Computed values

Formula	Functional	Remark	Result
cubic tantalum nitride (100)/cubic rhodium silicide (100)	r²SCAN+rVV10	-	work of separation 2.37 J/m²; shortest distance across 2.52 Å; contact potential -1.45 eV
B1 magnesium oxide (100)/inverse perovskite potassium auride oxide (110)	r²SCAN+rVV10	-	work of separation 0.403 J/m²; shortest distance across 2.07 Å; interface dipole 2.91 eV
3C-Ag(110)/orthorhombic inverse perovskite Sr₃SiO(100)	r²SCAN+rVV10	this method failed a lab check: work of separation	work of separation 1.49 J/m²
P21 Te2O5(001) on P-6m2 InSe(0001)	r²SCAN+rVV10	-	work of separation 0.213 J/m²; shortest distance across 3.05 Å; interface dipole 0.0405 eV
cubic scandium trialuminide (110)/hexagonal Pt₂Ge(101̄0), coincidence cell 4	r²SCAN+rVV10	-	work of separation 4.13 J/m²; shortest distance across 2.41 Å; contact potential -1.51 eV
hexagonal aluminum nitride (101̄0)/orthorhombic lanthanum yttrium oxide (110)	r²SCAN+rVV10	-	work of separation 2.62 J/m²; shortest distance across 1.75 Å; interface dipole 2.22 eV
rhombohedral LiRhO₂(0001)/tetragonal copper aluminum disulfide (101)	r²SCAN+rVV10	-	work of separation 0.514 J/m²; shortest distance across 1.86 Å; interface dipole -1.59 eV
Pmc21 InGaN2(100) [wurtzite (11-20)] on I41/a BaWO4(001)	r²SCAN+rVV10	-	work of separation 1.43 J/m²; shortest distance across 2.00 Å; interface dipole 1.16 eV
I-43m Li3NbO4(100) on Fm-3m KF(100)	r²SCAN+rVV10	-	work of separation 0.502 J/m²; shortest distance across 2.25 Å; interface dipole 1.52 eV
Pm-3m YAg(110) on Pm-3m TmAu(110), fit 2	r²SCAN+rVV10	-	work of separation 2.25 J/m²; shortest distance across 2.94 Å; contact potential -0.148 eV
cubic MgPd(110)/tetragonal bismuth oxyfluoride (001)	r²SCAN+rVV10	this method failed a lab check: work of separation	work of separation 0.817 J/m²
trigonal Cs₂PtC₂(101̄0)/cubic cadmium telluride (110)	r²SCAN+rVV10	-	work of separation 0.207 J/m²; shortest distance across 3.81 Å; interface dipole -1.90 eV